[DFT-HSE06] Nb2V4O9 (P-3c1): calculated band gap = 1.39 eV
[r2SCAN+rVV10] BaIrTe3 (barium iridium telluride) (Pnma): net spin moment = 0.00 μ_B/atom
[r2SCAN+rVV10] Cr2WSe5 (P312) (remark: the magnetic order is undecided): largest atomic magnetic moment = 3.09 μ_B, magnetisation μ0M = 0.42 T, magnitude of the spin polarization at the Fermi level = 71 %, magnetic energy difference ΔE = E_other − EFM (lowest-energy other order) = 0.0 meV per magnetic atom
[r2SCAN+U] CsVF5 (cesium vanadium fluoride) (Pnma): largest atomic magnetic moment = 0.76 μ_B, magnetisation μ0M = 0.00 T, magnetic energy difference ΔE = E_other − EFM (lowest-energy other order) = -9 meV per magnetic atom